BiSbTe3 (P2/m, no. 10), N interstitial, chemically ordered alloy by r2SCAN+rVV10 → Bader charge of the N atom (defect charge -1) -1.46 e